Q: What does r2SCAN give for SrCr3Ga5 in P4/nmm?
A: The formation energy per atom is -0.20 eV per atom.

Task: estimate the r2SCAN result for MnFe5B3 in Fmmm.
Answer: formation energy per atom -0.24 eV per atom

Q: What does r2SCAN give for Li4Ba4BeB29 in P4mm?
A: The formation energy per atom is -0.37 eV per atom.

Q: What does r2SCAN+U give for Li8Mn3Si4O15 in C2?
A: The formation energy per atom is -2.65 eV per atom.

Q: What does r2SCAN give for Ca7B2 in P-3m1?
A: The formation energy per atom is 0.09 eV per atom.

Task: estimate the r2SCAN result for Ba2NiGe2P5 in P-1.
Answer: formation energy per atom -0.65 eV per atom

Q: What does r2SCAN+rVV10 give for CsMnAs in P4/nmm?
A: The formation energy per atom is -0.68 eV per atom.

Q: What does r2SCAN+rVV10 give for La2PdS5 in I4/mmm?
A: The formation energy per atom is -1.43 eV per atom.

Task: estimate the r2SCAN+U result for MnRhZrO5 in Pbam.
Answer: formation energy per atom -2.26 eV per atom

Q: What does r2SCAN give for Pd8Si in P-31m?
A: The formation energy per atom is -0.19 eV per atom.

Task: estimate the r2SCAN+U result for ZnFeInO4 in C2/m.
Answer: formation energy per atom -1.79 eV per atom

Task: estimate the r2SCAN result for Zr2TaCu2C3 in I4/mmm.
Answer: formation energy per atom -0.58 eV per atom

Q: What does HSE06 give for Zr9VO20 in P1?
A: The formation energy per atom is -3.45 eV per atom.

Q: What does r2SCAN+rVV10 give for HgGa6GeAs8 in F-43m?
A: The formation energy per atom is -0.28 eV per atom.

Q: What does r2SCAN give for Al2MoO6 in P2_1/c?
A: The formation energy per atom is -2.71 eV per atom.

Q: What does r2SCAN give for GdSc3O6 in P21/c?
A: The formation energy per atom is -3.80 eV per atom.

Task: estimate the r2SCAN result for NiGe4 in Pmm2.
Answer: formation energy per atom -0.05 eV per atom

Task: estimate the r2SCAN result for LiBe4N3 in Cmcm.
Answer: formation energy per atom -1.04 eV per atom

Task: estimate the r2SCAN result for GaHfBO5 in P2_1/c.
Answer: formation energy per atom -2.83 eV per atom

Task: estimate the r2SCAN result for Mo2PdCu in P4mm.
Answer: formation energy per atom -0.04 eV per atom

Q: What does r2SCAN give for W4MnSi2 in I4/mcm?
A: The formation energy per atom is 0.00 eV per atom.

Q: What does r2SCAN give for Ti15CrC16 in Im-3m?
A: The formation energy per atom is -0.90 eV per atom.

Task: estimate the r2SCAN result for Li3IrO3 in Immm.
Answer: formation energy per atom -1.51 eV per atom

Q: What does r2SCAN+rVV10 give for AgHg2InTe4 in P-42m?
A: The formation energy per atom is -0.24 eV per atom.